* V_Si near the interface of SiO₂ on a strain-relaxed Si₀.₂₅Ge₀.₇₅(001) substrate, 1.0 Å into the Si0.25Ge0.75 from interface 1, at a site bonded to 1 Ge + 1 O + 2 Si: TASK (remark: one site in one model; one charge is only metastable; the defect moves or rebonds away from this site; includes a wider rearrangement of the stack; its rebonding leaves an atom further out short of a bond; not converged with the cell's size; the same calculation in HSE06 missed its lab check) ε(-2/-3) − E_VBM, Si₀.₂₅Ge₀.₇₅ 1.91 eV